Simulation summary

Compound; System; Theory; Remark; Result
gaseous BMe3(thf); name: trimethyl(tetrahydrofuran)boron; ωB97M-V without VV10//ωB97X-D3(BJ); not checked against measurements; mean static electronic polarizability ⟨α⟩ 15.7 Å³
an Al vacancy near the interface of Al2O3 on Al0.25Ga0.75N(0001); 6.0 Å into the Al0.25Ga0.75N from interface 1, the Ga face, (0001), of Al0.25Ga0.75N against Al2O3, at a site bonded to 4 N, Fermi level at the VBM of Al0.25Ga0.75N, against fcc Al; HISS; "one site in one model; the defect moves or rebonds away from this site; a hybrid's energy for a metal is a doubtful reference; not checked against measurements"; "E_form(q = +4) 5.43 eV; E_form(q = +3) 6.04 eV; E_form(q = +2) 7.49 eV"
SiH3Cl adsorbed on the Si-terminated TaSi2(10-12) surface pre-covered by 15.7 F nm⁻²; surface cell area 1.53 nm²; RPBE//rev-vdW-DF2; "the same calculation in rev-vdW-DF2 missed its lab check on clean surfaces; the surface itself rearranges; the layer rearranges into a lower form than its reference; an adsorbed state may be short-lived; it may split as it lands; the layer has a lower arrangement that the search missed; the search may have missed a lower arrangement of the layer; may include a further rebuilding of the surface"; energy of adsorption (negative = exothermic) 0.15 eV
Ir(111) surface with a 1/4 ML (2×2) oxygen overlayer in fcc hollow sites; Mo atom (bonded to O and 4 Cl, and to O of the surface) of intact adsorbed MoOCl4, surface coverage 0.98 nm⁻²; r2SCAN ΔSCF on r2SCAN+rVV10 geometries; "its lab check passed, but had no case like this; its calibration, in a metal, may not carry over; at best metastable, as a reacted form is lower; less sure for a transition metal in a compound"; Mo 3d5/2 BE (vs. E_F, one-point calibration to experiment) 229.87 eV
Si0.75Ge0.25(001)/SiO2 interface with Si0.75Ge0.25 pseudomorphically strained to Si; Si dangling bond (backed by two Si and one Ge, a centre of the Pb family) near the interface, 0.9 Å into the Si0.75Ge0.25 from interface 1, total charge 0, reaction: Si-F + H2O → Si-OH + HF; r2SCAN + harmonic transition-state theory; "one path at one site in one model; the reactants have a lower arrangement; only H's modes are counted, with one too many at the saddle; no tunnelling; not checked against measurements"; "forward kinetic isotope effect, k_H/k_D, at 125 °C 2.3; forward kinetic isotope effect, k_H/k_D, at 400 °C 1.6"
Al(CH3CH(CH2)CH3)3Cl* on Al-terminated Ni2Al3(10-11); -; rev-vdW-DF2; -; "shortest adsorbate-to-substrate Cl–Al bond distance 2.34 Å; maximum Al-C bond length within the adsorbate 2.06 Å; longest intra-adsorbate C-C bond length 1.54 Å; r(Al–Cl) within the adsorbate 2.49 Å"
[Ir(SO4)(H2O)5]⁺ in aqueous solution; "octahedral, singlet, ligand bound by 1 sulfuryl O; ligand, in any protonation state: sulfate"; B3LYP-D4/C-PCM with 12 explicit outer waters; -; "mean Ir–O(sulfuryl) bond length 2.043 Å; average Ir–O_w bond distance 2.069 Å; number of hydrogen bonds donated to outer-sphere water molecules 8; number of hydrogen bonds accepted from outer-sphere water molecules 4"
amorphous 1:4:1 indium-gallium-zinc oxide; "O atom (bonded to 1 In, 1 Ga and 1 Zn; 3.25 Å from the defect) at an O vacancy holding one H (charge +1; as H on metal; the missing O was bonded to 1 In and 2 Ga; nearest metals Ga at 2.1 Å, In at 2.5 Å, Ga at 2.6 Å, Ga at 3.2 Å and Ga at 3.4 Å)"; DFT (r2SCAN); "such values missed their lab check; a learned potential made the glass"; "¹⁷O NMR quadrupolar coupling parameter C_Q 5.60 MHz; electric-field-gradient (EFG) asymmetry η 0.43"